crystal  symmetry  case  functional  remark  result
Sb2SSeTe  -  neutral Se antisite on the S site (site 2 of 2) in a sheet, 20 atoms per supercell  LDA  -  E_vac − E_CBM 4.87 eV
PdSc2Mg2 (110)  I4/mmm  d_slab = 9.2 Å  r2SCAN-L  doubtful  N(E) within ~0.2 eV of EF 0.744 states/eV per atom
Ge2Bi2Te5  P1  -  HSE06  -  calculated widest band gap in the vicinity of the Fermi level 0.565 eV; calculated energy gap between occupied and unoccupied states 0.565 eV
YCaO4  Cm  -  MACE-MPA-0 (machine-learned potential)  -  volume 14.2 Å³ per atom
ZnCdSe2  C2  neutral Zn self-interstitial, relative to the pure elements, supercell of 36 atoms  HSE06  doubtful: it includes the strain energy of another functional's geometry  E_form 2.53 eV
CuNi2Ru (11-20)  R3m  d_slab = 7.7 Å  PBEsol  doubtful  net magnetic moment μ 0.24 μB/atom
NbTa2VC4 (11-20)  R3m  d_slab = 6.2 Å  HISS  -  calculated E_gap 0.00 eV
TaNa3S4 (100)  I-42m  d_slab = 15.4 Å  HISS  -  E_vac − E_CBM 3.25 eV
Al2In2N3Sb  Pm  Si incorporated on the N sublattice (site 3 of 6), sublattice concentration 1/12  MACE-MPA-0 (machine-learned potential)  -  energy of substitution 2.73 eV
Al3GaPt4Sr2  P-4m2  neutral Pt vacancy defect (site 2 of 3), 30 atoms per supercell  r2SCAN+D3(BJ)-ATM  -  N(E) within ~0.4 eV of EF 0.424 states/eV per atom
TiAuAl2  P4/mmm  -  MS2  -  N(E) within ~0.4 eV of EF 0.458 states/eV per atom
Ga2Ti6C  P4/mmm  -  SG4  -  N(E) within ~0.4 eV of EF 1.031 states/eV per atom
Ga2Pd2PtRh (110)  Pmc2_1  d_slab = 10.8 Å  PET-MAD-S 1.6 (machine-learned potential)  -  surface energy σ 1.87 J m-2
hexagonal TiBaO3  P6_3/mmc  vanadium incorporated on the Ti sublattice (site 1 of 2), sublattice concentration 1/6  DD-PBE0  -  net spin magnetic moment per cell 1 Bohr magnetons; maximum local spin moment 0.942 Bohr magnetons
PbLaCsF6  P3  neutral H interstitial, 27 atoms per supercell  r2SCAN  -  displacement d_max of the most displaced host atom 0.653 Å
Ga2In2Ba (100)  I4/mmm  d_slab = 9.5 Å  PBEsol  -  N(E) within ~0.2 eV of EF 0.548 states/eV per atom
Ag2H2F5  Immm  -  r2SCAN+SOC  -  N(E) within ~0.2 eV of EF 0.546 states/eV per atom
CsRbCd2P2  P-3m1  (11-20) surface, 8.8 Å film  r2SCAN  -  surface energy σ 0.42 J m-2
Ga3In3P2As4  P3m1  -  r2SCAN  -  cell parameter a 4.102 Å; c lattice constant 20.34 Å
LiCdInSe3  Cm  (010) surface, 10.5 Å film  vdW-DF-C09  doubtful: it includes the strain energy of another functional's geometry  surface energy σ 0.52 J m-2
Si  P21/m  (001) surface, 15.7 Å film, hydrogen-capped  r2SCAN  -  surface energy referenced to the bulk and molecular H2 0.150 J m-2
CoPt5  P4/mmm  -  LDA  doubtful: it includes the strain energy of another functional's geometry  formation enthalpy -0.03 eV atom⁻¹
GaIn6PAs6  R3m  neutral O interstitial, relative to the pure elements, supercell of 42 atoms  MACE-MPA-0 (machine-learned potential)  -  E_form -0.73 eV
AmCl3 (10-10)  P6_3/m  d_slab = 12.7 Å  GAM  -  net magnetic moment μ 1.50 μB/atom
Pt2Co3Rh  P-3m1  -  PET-OMat-S (machine-learned potential)  -  arithmetic mean of the Voigt and Reuss shear moduli 101.6 GPa; Young's modulus (Voigt–Reuss–Hill average) 255.1 GPa; elastic constant C11 352.4 GPa; elastic constant C12 111.6 GPa; elastic constant C13 77.53 GPa; elastic constant C33 331.9 GPa
AuGaSe2  Pna21  (100) surface, 10.1 Å film  r2SCAN  doubtful: this method may have relaxed the cell to another structure than the given one  calculated lowest direct bandgap 1.060 eV
Ga8As5Sb3  Pmm2  Te incorporated on the As sublattice (site 1 of 4), sublattice concentration 1/10  r2SCAN+SOC  doubtful: it includes the strain energy of another functional's geometry  energy of substitution 0.82 eV
Ga4In2As5Sb  C2  Te incorporated on the As sublattice (site 1 of 3), sublattice concentration 1/10  HSE06  -  calculated widest band gap in the vicinity of the Fermi level 0.552 eV; calculated energy gap between occupied and unoccupied states 0.000 eV
SbTe  P-3m1  Mo incorporated on the Sb sublattice (site 1 of 3), sublattice concentration 1/18  r2SCAN+rVV10  -  net spin magnetic moment per cell 2.985 Bohr magnetons; maximum local spin moment 2.325 Bohr magnetons
wurtzite-stannite Cu2ZnGeS4  Pmn21  W substituting for Ge, 1 in 4  PBEsol  -  net spin magnetic moment per cell 1.952 Bohr magnetons; maximum local spin moment 0.949 Bohr magnetons
SrSiAs2  -  (110) film, about 10 Å thick (on the ordered crystal's own axes), with Bi for the outermost As  WC  -  calculated lowest direct bandgap 1.108 eV
trirutile-type Ta2NiO6  -  Al incorporated on the Ni sublattice, sublattice concentration 1/4  r2SCAN  -  net spin magnetic moment per cell 5 Bohr magnetons; maximum local spin moment 1.556 Bohr magnetons